Formula, Symmetry, Functional, Density [g/cm³], Energy above competing phases [meV/atom], Cohesive energy [eV/atom]
AuGa3O6, "P2/m, monoclinic", DFT-r2SCAN, 7.13, 104, 4.40